Calculated properties

Within DD-r2SCAN, vanadium (V, which isn't a vacancy) on Ga's site in β-Ga2O3 (space group C2/m) (in its lowest form at each charge) (remark: the supercell may bias an open shell's anisotropy; not checked against measurements) is found to have a rate of change of formation energy with (001) in-plane biaxial tensile strain at charge 0 of -35 meV/% and a dE_f/dε (uniaxial stress ∥ [100], tensile ε > 0, q = 0) of -5 meV/%.
Within HSE, Lu on Hf's site next to W on Hf's site in monoclinic HfO2 (space group P21/c) (in its lowest form at each charge) (remark: the supercell may bias an open shell's anisotropy; not checked against measurements) is found to have a slope of defect formation energy vs. (001) biaxial tensile strain, charge state -1, Fermi level at VBM of -81 meV/% and a ∂E_form/∂ε for [100] uniaxial loading with free lateral relaxation, tensile strain positive, charge -1, Fermi energy at the VBM of -60 meV/%.
Within HSE, Sc_{Hf}-V_{O} in ZrHfO4 (space group Pc) (chemically ordered alloy, most stable configuration at every charge state) (remark: the supercell may bias an open shell's anisotropy; not checked against measurements) is found to have a rate of change of formation energy with (001) in-plane biaxial tensile strain at charge 0 of 39 meV/% and a dE_f/dε (uniaxial stress ∥ [100], tensile ε > 0, q = 0) of 24 meV/%.
Within r²SCAN, F on O's site next to Ge on Y's site in cubic Y2O3 (space group Ia-3) (in its lowest form at each charge) (remark: the supercell may bias an open shell's anisotropy; not checked against measurements) is found to have a minimum dE_f/dε over defect orientations for biaxial tensile strain in the (001) plane, q = -1, EF at the VBM of -92 meV/%, a (dE_f/dε_∥)_max over orientations, (001) biaxial strain, tension positive, q = -1, EF = E_VBM of -38 meV/%, a dE_f/dε for uniaxial stress ∥ [110] (ε > 0 in tension, q = -1, EF = E_VBM, min. over orientations) of -57 meV/% and a formation energy change per unit tensile strain under [110] uniaxial stress, highest value over orientations, q = -1, EF at the valence band maximum of 20 meV/%.
Within r²SCAN, Y_{Al}-O_{i} in alpha-Al2O3 (space group R-3c) (ground-state configuration in each charge state) (remark: the supercell may bias an open shell's anisotropy; not checked against measurements) is found to have a slope of defect formation energy vs. (001) biaxial tensile strain, charge state +1, Fermi level at VBM of -585 meV/%, a dE_f/dε for uniaxial stress ∥ [100] (ε > 0 in tension, q = +1, EF = E_VBM, min. over orientations) of -242 meV/% and a formation energy change per unit tensile strain under [100] uniaxial stress, highest value over orientations, q = +1, EF at the valence band maximum of -150 meV/%.
N_{O}-V_{Al} in rhombohedral AlLaO3 (space group R-3c) (ground-state configuration in each charge state) was studied in DD-r2SCAN (remark: rough, as the host's stress is far from linear; the supercell may bias an open shell's anisotropy; not checked against measurements), where its slope of defect formation energy vs. (001) biaxial tensile strain, charge state +1, Fermi level at VBM equals -116 meV/%, its dE_f/dε for uniaxial stress ∥ [100] (ε > 0 in tension, q = +1, EF = E_VBM, min. over orientations) equals -87 meV/% and its formation energy change per unit tensile strain under [100] uniaxial stress, highest value over orientations, q = +1, EF at the valence band maximum equals 9 meV/%.
Within r²SCAN, Hf_{Si}-N_{O} in alpha-quartz SiO2 (ground-state configuration in each charge state) (remark: the supercell may bias an open shell's anisotropy; not checked against measurements) is found to have a slope of defect formation energy vs. (001) biaxial tensile strain, charge state +1, Fermi level at VBM of -60 meV/%, a dE_f/dε for uniaxial stress ∥ [100] (ε > 0 in tension, q = +1, EF = E_VBM, min. over orientations) of -105 meV/% and a formation energy change per unit tensile strain under [100] uniaxial stress, highest value over orientations, q = +1, EF at the valence band maximum of 70 meV/%.
Within HSE, Al_{Si}-B_{Si} in sinoite (Si2N2O) (ground-state configuration in each charge state) (remark: the supercell may bias an open shell's anisotropy; not checked against measurements) is found to have a rate of change of formation energy with (001) in-plane biaxial tensile strain at charge 0 of 58 meV/% and a dE_f/dε (uniaxial stress ∥ [100], tensile ε > 0, q = 0) of 18 meV/%.
C on O's site next to Y on Zr's site in monoclinic ZrO2 (space group P21/c) (in its lowest form at each charge) was studied in HSE (remark: the supercell may bias an open shell's anisotropy; not checked against measurements), where its slope of defect formation energy vs. (001) biaxial tensile strain, charge state +2, Fermi level at VBM equals -139 meV/% and its ∂E_form/∂ε for [100] uniaxial loading with free lateral relaxation, tensile strain positive, charge +2, Fermi energy at the VBM equals -16 meV/%.
F_{O}-V_{Si} in zircon-type ZrSiO4 (ground-state configuration in each charge state) was studied in r²SCAN (remark: the supercell may bias an open shell's anisotropy; not checked against measurements), where its rate of change of formation energy with (001) in-plane biaxial tensile strain at charge 0 equals -64 meV/%, its dE_f/dε for uniaxial stress ∥ [100] (ε > 0 in tension, q = 0, min. over orientations) equals -67 meV/% and its highest slope of formation energy vs. tensile strain among defect orientations, uniaxial stress along [100], charge 0 equals 6 meV/%.